Simulation summary

CaCu3O12V4 in R-3, double counting: fixed, kelvin: 600 by r2SCAN+DMFT at 600 K with a fixed double counting -> magnetic-ion contribution to the states at the poorer edge of the DMFT gap (0 if there is no gap or a wide band sets it) 0.00 %
Mg3MnO4 in Pm-3m, double counting: following, kelvin: 600 by PBEsol+DMFT at 600 K -> magnetic-ion contribution to the states at the poorer edge of the DMFT gap (0 if there is no gap or a wide band sets it) 0.00 %
Na2PbNiO4 in C2/c, double counting: following, kelvin: 600 by r2SCAN+DMFT at 600 K -> magnetic-ion contribution to the states at the poorer edge of the DMFT gap (0 if there is no gap or a wide band sets it) 1 %
CrTe in R-3m, double counting: fixed, kelvin: 600 by r2SCAN+DMFT at 600 K with a fixed double counting -> magnetic-ion contribution to the states at the poorer edge of the DMFT gap (0 if there is no gap or a wide band sets it) 0.00 %